DFT results

According to SevenNet-l3i5 (machine-learned potential), N2OTi2 (No. 36) has a ΔE_f of -1.9 eV atom⁻¹.
According to PET-MAD-S 1.6 (machine-learned potential), MoN2Nb (No. 162) has a ΔE_f of -0.9 eV atom⁻¹.
According to mBEEF, Pt5Al (P4/mmm) (remark: doubtful: it includes the strain energy of another functional's geometry) has a ΔE_f of -0.4 eV atom⁻¹.
According to mBEEF, Pd4Te (No. 43) (remark: doubtful: it includes the strain energy of another functional's geometry) has a ΔE_f of -0.3 eV atom⁻¹.
At the PBEsol level, P2Sb2Ti (No. 38) shows a ΔE_f of -0.2 eV atom⁻¹.
According to PET-OMAD-S (machine-learned potential), PtRh2Ru7 (No. 187) has a ΔE_f of 0.0 eV atom⁻¹.
At the PBEsol level, BiMg2P3Sr4 (No. 8) shows a ΔE_f of -1.0 eV atom⁻¹.
According to MACE-MPA-0 (machine-learned potential), CrP8Ti (No. 5) has a ΔE_f of -0.4 eV atom⁻¹.